Simulation summary

| Formula | Case | Method | Remark | Al 2p3/2 BE (vs. E_vac of the adsorbate-free surface, one-point calibration to experiment) [eV] |
|---|---|---|---|---|
| hydroxylated α-Al2O3(0001) (5.1 terminal OH/nm², 5.1 bridging OH/nm²) | surface Al atom (bonded to 4 O, and to O of the adsorbate; 1.6 Å below the adsorbate-free surface's top heavy atom) beside intact adsorbed acetic acid, adsorbate coverage of 0.73 per nm² | r²SCAN ΔSCF on r²SCAN+rVV10 geometries | its calibration, in a metal, may not carry over; a bond of the surface opens | 80.52 |